Crystal & System & Theory & Remark & Result \\
\hline
InGaZnO4 (amorphous, low density, 5.53 g/cm³) & Ga atom (bonded to 4 O; 2.44 Å from the defect) at interstitial H (charge -1; as a hydroxyl; nearest metals Zn at 2.4 Å, Ga at 2.4 Å, Ga at 2.5 Å, Ga at 2.6 Å and In at 2.7 Å) & HSE06 on r²SCAN geometries & such values missed their lab check; a learned potential made the glass; metals trap two of the electrons, and in HSE06 such forms are almost never as stable as charge +1; includes a lasting rearrangement of the glass & C_Q(⁷¹Ga) 14.5 MHz \\
NH2 on an a-SiO2 slab with surface densities of 2.1 trimethylsiloxy and 2.1 OH per nm² & coverage 0.69 per nm², reacted: its N on 1 Si, CH3 came loose from the slab, and in the surface 1 Si-C bond opened & RPBE-D3//r²SCAN+rVV10 & not checked against measurements; one small patch, and a learned potential made the glass; the surface is metastable, as it has a lower form; other products may be lower & reaction energy for chemisorption from the gas, with reaction at the surface (negative = exothermic) -0.85 eV \\